First-principles data

Q: What does DFT (r2SCAN) give for RbCu2TaSe4 (space group Ama2)?
A: The computed lowest direct bandgap is 1.98 eV.

Task: estimate the hybrid DFT (HSE06) result for tetragonal SnHgCuAgS$_4$ (space group I$\bar{4}$, #82).
Answer: computed lowest direct bandgap 0.75 eV and computed SOC-corrected band gap 0.72 eV

Task: estimate the hybrid DFT (HSE06) result for YInSe3 (space group I41/amd).
Answer: computed lowest direct bandgap 1.76 eV, computed SOC-corrected band gap 1.63 eV, theoretical density 4.94 g cm⁻³ and energy relative to competing phases 54 meV/atom

Q: What does hybrid DFT (HSE06) give for monoclinic GaNa$_3$Se$_3$ (space group P2$_1$/c, #14)?
A: The computed lowest direct bandgap is 3.27 eV.